Calculated properties

We ran HSE on TiAlSe in P4/nmm and found that its calculated VBM–CBM gap is 0.00 eV.
When VMo in Pm3̄m is calculated with HSE12, the calculated VBM–CBM gap is 0.00 eV.
We ran vdW-DF3-opt2 on InGa₃P₂As₂ in Pm (on the lattice of InGa3P2Sb2) and found that its calculated VBM–CBM gap is 0.00 eV.
We ran HSE on Ba2RuRhGe2 in P-4m2 (+1% uniaxial strain along [100], other dimensions held) and found that its calculated VBM–CBM gap is 0.00 eV.
When Ta₆NiPt₃ in Amm2 (+0.75% biaxial strain in the (100) plane) is calculated with HSE12s, the calculated VBM–CBM gap is 0.00 eV.
We ran HSE on Mo₃TeS₂Se₃ in Cm and found that its calculated VBM–CBM gap is 1.35 eV.
When HgTl2PbBr4 in C2/m (-0.75% biaxial strain in the (010) plane) is calculated with PBEsol+D3(BJ), the calculated VBM–CBM gap is 1.72 eV.
We ran HSE03 on CaCu₄In in F4̄3m (+1.5% uniaxial strain along [001]) and found that its calculated VBM–CBM gap is 0.00 eV.
When AuCuInGaTe₄ in I4̄ is calculated with HSE, the calculated VBM–CBM gap is 0.70 eV.
When HgIn₄P₄Se in R3m is calculated with HSE, the calculated VBM–CBM gap is 1.01 eV.
We ran HSE on L12 Al3Y in Pm-3m and found that its calculated VBM–CBM gap is 0.00 eV.
We ran r2SCAN0+SOC on Al7PAs4Sb2 in R3m (on the lattice of Ga7PAs4Sb2) and found that its calculated VBM–CBM gap is 1.74 eV.
We ran evGW0@r2SCAN on AuNCO in Cmcm and found that its calculated VBM–CBM gap is 2.53 eV.
When LiHfPtIn in F4̄3m is calculated with DFT-LDA, the calculated VBM–CBM gap is 1.10 eV.
We ran vdW-DF on Hf₃NbPd₈ in C2/m (on the lattice of NbV3Pd8) and found that its calculated VBM–CBM gap is 0.00 eV.
When CuCNSe in R3m (on the lattice of CuCNS) is calculated with r²SCAN, the calculated VBM–CBM gap is 1.91 eV.
When ZrTi₂CuN in P4/mmm is calculated with r²SCAN, the calculated VBM–CBM gap is 0.00 eV.
When BaMgLi₂V₂O₈ in P3̄ is calculated with HSE, the calculated VBM–CBM gap is 5.65 eV.
We ran MS-B86bl on TiZn2Sb in P4/mmm and found that its calculated VBM–CBM gap is 0.00 eV.
When perovskite Ti₃AlC (+0.75% uniaxial strain along [110]) is calculated with HSE, the calculated VBM–CBM gap is 0.00 eV.
Experiment gives Si0.5Ge0.5 (alloy, amorphous) an optical gap of 1.45 eV (film, hydrogenated a-Si,Ge:H, about 50 at.% Ge, glow discharge, Tauc plot). When zinc-blende SiGe in F-43m (at 4.5 GPa) is calculated with AM05, the calculated VBM–CBM gap is 0.44 eV.
We ran HSE on InAl₂P₂Sb in Cm (+2.4% uniaxial strain along [100]) and found that its calculated VBM–CBM gap is 1.59 eV.
When CaPtGe in P6₃/mmc is calculated with HSE, the calculated VBM–CBM gap is 0.00 eV.
When MgCdSi2P4 in I-4 is calculated with SCAN, the calculated VBM–CBM gap is 1.73 eV.
We ran r²SCAN on MgY₂Ir₂ in Immm (at 1.5 GPa) and found that its calculated VBM–CBM gap is 0.00 eV.
As measured, unstrained YC2 (CaC2 type (C11a), body-centred tetragonal, I4/mmm) has a band gap of 0 eV (a metal, no gap). We ran HSE on tetragonal YC₂ (-1% biaxial strain in the (001) plane) and found that its calculated VBM–CBM gap is 0.00 eV.
When FeAg₂Cu in P4/mmm is calculated with HSE, the calculated VBM–CBM gap is 0.00 eV.
When Ba6Sr2MgCa3 in Imm2 (+1.5% uniaxial strain along [100], other dimensions held) is calculated with r²SCAN, the calculated VBM–CBM gap is 0.00 eV.
When Rb₂CN₂ in C2/m is calculated with RS-DDH, the calculated VBM–CBM gap is 5.54 eV.
We ran AM05 on V3C4 in Immm and found that its calculated VBM–CBM gap is 0.00 eV.
When LaAgMg₅ in P4/mmm is calculated with GGA-PBEsol, the calculated VBM–CBM gap is 0.00 eV.
We ran HSE on Ga₂AlP₂As in Imm2 and found that its calculated VBM–CBM gap is 2.17 eV.